Calculated properties

Within PET-OMat-S (machine-learned potential), Al2InSe2S2 [Cm] is found to have a Hill shear modulus of 29.46 GPa, a Young's modulus (Voigt–Reuss–Hill average) of 72.72 GPa, a maximum phonon frequency at Γ (simulation cell) of 326.8 cm^-1, a Poisson's ratio (Voigt–Reuss–Hill average) of 0.234, a longitudinal wave speed c$_{L}$ in a polycrystal of 4.399 km s⁻¹ and a transverse sound velocity v$_{t}$ of the polycrystalline aggregate of 2.592 km s⁻¹.